Calculated properties

formula, system, method, remark, result
amorphous In-Zn-O with In:Zn = 1:3, "O atom (neighbours Zn at 1.93 Å (which has 4 O), Zn at 1.94 Å (4 O), Zn at 1.97 Å (4 O), Zn at 1.97 Å (4 O); 2.82 Å from the defect) at an O vacancy (charge 0; the missing O was bonded to 1 In and 3 Zn; nearest metals Zn at 1.7 Å, In at 1.9 Å, Zn at 2.1 Å, Zn at 2.4 Å and Zn at 3.2 Å), 1 eV broadening, energy scale calibrated to ZnO's measured peak", r2SCAN with half a core hole, not checked against measurements; a learned potential made the glass; it may ionize in a larger cell, peak cross-section of the O K-edge absorption (1st of 3 peaks) 1.13 Mb; peak cross-section of the O K-edge absorption (2nd of 3 peaks) 1.17 Mb; peak cross-section of the O K-edge absorption (3rd of 3 peaks) 0.62 Mb
non-crystalline In–Ga–Zn oxide with [In]:[Ga]:[Zn] = 1:2:1, "O atom (neighbours Ga at 1.89 Å (which has 4 O), Ga at 1.89 Å (4 O), Ga at 1.98 Å (5 O)), defect-free, quenched sample 3, 1 eV broadening, energy scale calibrated to ZnO's measured peak", r2SCAN with a full core hole, not checked against measurements; a learned potential made the glass, peak cross-section of the O K-edge absorption (1st of 3 peaks) 1.24 Mb; peak cross-section of the O K-edge absorption (2nd of 3 peaks) 1.03 Mb; peak cross-section of the O K-edge absorption (3rd of 3 peaks) 0.48 Mb
non-crystalline In–Ga–Zn oxide with [In]:[Ga]:[Zn] = 2:1:1, "O atom (neighbours Ga at 1.82 Å (which has 4 O), In at 2.08 Å (5 O), In at 2.23 Å (6 O); 3.39 Å from the defect) at an O vacancy (charge 0; the missing O was bonded to 3 In and 1 Zn; nearest metals Zn at 1.7 Å, In at 1.8 Å, In at 2.2 Å, In at 2.6 Å and Zn at 3.5 Å), 1 eV broadening, energy scale calibrated to ZnO's measured peak", r2SCAN with half a core hole, not checked against measurements; a learned potential made the glass, peak cross-section of the O K-edge absorption (1st of 2 peaks) 1.01 Mb; peak cross-section of the O K-edge absorption (2nd of 2 peaks) 1.06 Mb
Ga2O3 with an amorphous structure, "O atom (neighbours Ga at 1.86 Å (which has 5 O), Ga at 1.89 Å (4 O), Ga at 1.89 Å (4 O)), defect-free, quenched sample 3, 1 eV broadening, energy scale calibrated to ZnO's measured peak", LAK with a full core hole on r2SCAN geometries, not checked against measurements; a learned potential made the glass, peak cross-section of the O K-edge absorption (1st of 2 peaks) 1.16 Mb; peak cross-section of the O K-edge absorption (2nd of 2 peaks) 1.51 Mb
InGaZnO4 with an amorphous structure, "O atom (neighbours Zn at 1.89 Å (which has 4 O), Zn at 1.91 Å (4 O), In at 2.11 Å (6 O)), defect-free, quenched sample 4, 1 eV broadening, energy scale calibrated to ZnO's measured peak", r2SCAN with half a core hole, not checked against measurements; a learned potential made the glass, peak cross-section of the O K-edge absorption (1st of 4 peaks) 1.17 Mb; peak cross-section of the O K-edge absorption (2nd of 4 peaks) 0.76 Mb; peak cross-section of the O K-edge absorption (3rd of 4 peaks) 0.38 Mb; peak cross-section of the O K-edge absorption (4th of 4 peaks) 0.37 Mb
non-crystalline In–Ga–Zn oxide with [In]:[Ga]:[Zn] = 5:1:6, "mean spectrum of 8 random O atoms, defect-free, quenched sample 3, 1 eV broadening, energy scale calibrated to ZnO's measured peak", LAK with a full core hole on r2SCAN geometries, not checked against measurements; a learned potential made the glass, peak cross-section of the O K-edge absorption (the only peak) 0.90 Mb
amorphous In-Ga-Zn oxide (In:Ga:Zn = 5:1:3), "O atom (neighbours Zn at 1.99 Å (which has 4 O), In at 2.13 Å (6 O), In at 2.21 Å (5 O), In at 2.31 Å (6 O)), defect-free, quenched sample 2, 1 eV broadening, energy scale calibrated to ZnO's measured peak", r2SCAN with half a core hole, not checked against measurements; a learned potential made the glass, peak cross-section of the O K-edge absorption (1st of 2 peaks) 1.08 Mb; peak cross-section of the O K-edge absorption (2nd of 2 peaks) 1.03 Mb
amorphous In-Ga-O with In:Ga = 1:1, "O atom (neighbours Ga at 1.84 Å (which has 4 O), Ga at 1.92 Å (4 O), In at 2.09 Å (5 O); 2.4 Å from the defect) at an O vacancy (charge +2; the missing O was bonded to 2 In and 1 Ga; nearest metals In at 2.2 Å, In at 2.2 Å, Ga at 2.3 Å, Ga at 3.5 Å and Ga at 3.5 Å), 1 eV broadening, energy scale calibrated to ZnO's measured peak", r2SCAN with half a core hole, not checked against measurements; a learned potential made the glass, peak cross-section of the O K-edge absorption (1st of 3 peaks) 1.12 Mb; peak cross-section of the O K-edge absorption (2nd of 3 peaks) 0.94 Mb; peak cross-section of the O K-edge absorption (3rd of 3 peaks) 0.93 Mb
non-crystalline In–Ga–Zn oxide with [In]:[Ga]:[Zn] = 1:1:2, "O atom (neighbours Ga at 1.81 Å (which has 4 O), Zn at 2.04 Å (4 O), In at 2.13 Å (5 O)), defect-free, quenched sample 2, 1 eV broadening, energy scale calibrated to ZnO's measured peak", r2SCAN with half a core hole, not checked against measurements; a learned potential made the glass, peak cross-section of the O K-edge absorption (1st of 2 peaks) 1.21 Mb; peak cross-section of the O K-edge absorption (2nd of 2 peaks) 0.47 Mb
non-crystalline In–Ga–Zn oxide with [In]:[Ga]:[Zn] = 1:1:4, "O atom (neighbours Ga at 1.89 Å (which has 4 O), Zn at 1.91 Å (4 O), In at 2.13 Å (5 O); 2.3 Å from the defect) at an O vacancy (charge +2; the missing O was bonded to 1 In, 1 Ga and 1 Zn; nearest metals In at 2.3 Å, Zn at 2.5 Å, Ga at 2.7 Å, In at 3.4 Å and In at 3.5 Å), 1 eV broadening, energy scale calibrated to ZnO's measured peak", LAK with a full core hole on r2SCAN geometries, not checked against measurements; a learned potential made the glass, peak cross-section of the O K-edge absorption (1st of 3 peaks) 0.95 Mb; peak cross-section of the O K-edge absorption (2nd of 3 peaks) 0.75 Mb; peak cross-section of the O K-edge absorption (3rd of 3 peaks) 0.46 Mb
non-crystalline In–Ga–Zn oxide with [In]:[Ga]:[Zn] = 1:3:2, "O atom (neighbours Ga at 1.93 Å (which has 4 O), Zn at 1.99 Å (4 O), Zn at 2.01 Å (4 O), In at 2.32 Å (5 O)), defect-free, quenched sample 1, 1 eV broadening, energy scale calibrated to ZnO's measured peak", LAK with a full core hole on r2SCAN geometries, not checked against measurements; a learned potential made the glass, peak cross-section of the O K-edge absorption (1st of 3 peaks) 1.21 Mb; peak cross-section of the O K-edge absorption (2nd of 3 peaks) 0.47 Mb; peak cross-section of the O K-edge absorption (3rd of 3 peaks) 0.41 Mb
non-crystalline In–Ga–Zn oxide with [In]:[Ga]:[Zn] = 2:1:2, "O atom (neighbours Ga at 1.83 Å (which has 4 O), Ga at 1.83 Å (4 O), In at 2.14 Å (6 O)), defect-free, quenched sample 3, 1 eV broadening, energy scale calibrated to ZnO's measured peak", r2SCAN with half a core hole, not checked against measurements; a learned potential made the glass, peak cross-section of the O K-edge absorption (the only peak) 1.52 Mb
amorphous In-Ga-O with In:Ga = 3:1, "O atom (neighbours In at 2.04 Å (which has 6 O), In at 2.07 Å (6 O), In at 2.12 Å (6 O)), defect-free, quenched sample 3, 1 eV broadening, energy scale calibrated to ZnO's measured peak", r2SCAN with a full core hole, not checked against measurements; a learned potential made the glass, peak cross-section of the O K-edge absorption (1st of 4 peaks) 0.96 Mb; peak cross-section of the O K-edge absorption (2nd of 4 peaks) 0.57 Mb; peak cross-section of the O K-edge absorption (3rd of 4 peaks) 0.67 Mb; peak cross-section of the O K-edge absorption (4th of 4 peaks) 0.74 Mb
non-crystalline In–Ga–Zn oxide with [In]:[Ga]:[Zn] = 3:1:2, "O atom (of a hydroxyl; neighbours Ga at 1.92 Å (which has 5 O), Zn at 2.07 Å (4 O), In at 2.52 Å (5 O); H at 0.992 Å; 0.99 Å from the defect) at interstitial H (charge +1; as a hydroxyl; nearest metals Zn at 2.3 Å, Ga at 2.4 Å, Zn at 2.7 Å, In at 2.8 Å and Ga at 2.9 Å), 1 eV broadening, energy scale calibrated to ZnO's measured peak", r2SCAN with a full core hole, not checked against measurements; a learned potential made the glass, peak cross-section of the O K-edge absorption (the only peak) 1.30 Mb
non-crystalline In–Ga–Zn oxide with [In]:[Ga]:[Zn] = 1:3:6, "O atom (neighbours Zn at 1.93 Å (which has 4 O), Zn at 1.99 Å (4 O), Ga at 2.06 Å (5 O), In at 2.12 Å (6 O)), defect-free, quenched sample 4, 1 eV broadening, energy scale calibrated to ZnO's measured peak", r2SCAN with half a core hole, not checked against measurements; a learned potential made the glass, peak cross-section of the O K-edge absorption (1st of 3 peaks) 0.99 Mb; peak cross-section of the O K-edge absorption (2nd of 3 peaks) 1.04 Mb; peak cross-section of the O K-edge absorption (3rd of 3 peaks) 1.08 Mb
non-crystalline In–Ga–Zn oxide with [In]:[Ga]:[Zn] = 2:2:1, "O atom (neighbours Ga at 1.87 Å (which has 4 O), Ga at 1.87 Å (5 O), Ga at 1.90 Å (5 O)), defect-free, quenched sample 2, 1 eV broadening, energy scale calibrated to ZnO's measured peak", r2SCAN with half a core hole, not checked against measurements; a learned potential made the glass, peak cross-section of the O K-edge absorption (the only peak) 1.70 Mb
amorphous In-Zn-O with In:Zn = 1:1, "O atom (neighbours Zn at 1.96 Å (which has 4 O), In at 2.12 Å (5 O), In at 2.13 Å (5 O), In at 2.23 Å (5 O); 3.53 Å from the defect) at an O vacancy (charge +2; the missing O was bonded to 4 In; nearest metals In at 1.8 Å, In at 2.3 Å, In at 2.7 Å, In at 2.7 Å and In at 3.4 Å), 1 eV broadening, energy scale calibrated to ZnO's measured peak", LAK with a full core hole on r2SCAN geometries, not checked against measurements; a learned potential made the glass; the structure isn't a minimum in HSE06; includes a lasting rearrangement of the glass, peak cross-section of the O K-edge absorption (1st of 2 peaks) 1.10 Mb; peak cross-section of the O K-edge absorption (2nd of 2 peaks) 0.84 Mb
non-crystalline In–Ga–Zn oxide with [In]:[Ga]:[Zn] = 4:1:1, "O atom (neighbours In at 2.05 Å (which has 6 O), In at 2.11 Å (6 O), In at 2.15 Å (6 O)), defect-free, quenched sample 4, 1 eV broadening, energy scale calibrated to ZnO's measured peak", r2SCAN with a full core hole, not checked against measurements; a learned potential made the glass, peak cross-section of the O K-edge absorption (1st of 4 peaks) 0.76 Mb; peak cross-section of the O K-edge absorption (2nd of 4 peaks) 0.79 Mb; peak cross-section of the O K-edge absorption (3rd of 4 peaks) 0.71 Mb; peak cross-section of the O K-edge absorption (4th of 4 peaks) 0.40 Mb
In2O3 with an amorphous structure, "O atom (of a hydroxyl; neighbours In at 2.16 Å (which has 5 O), In at 2.33 Å (5 O), In at 2.34 Å (6 O); H at 0.967 Å; 0.97 Å from the defect) at interstitial H (charge +1; as a hydroxyl; nearest metals In at 2.7 Å, In at 2.7 Å, In at 2.7 Å, In at 2.8 Å and In at 2.9 Å), 1 eV broadening, energy scale calibrated to ZnO's measured peak", r2SCAN with half a core hole, not checked against measurements; a learned potential made the glass, peak cross-section of the O K-edge absorption (the only peak) 1.30 Mb